1. Sb(0001) on B2O3(01−11) (trigonal boria structure): r²SCAN+rVV10 interfacial distance 2.96 Å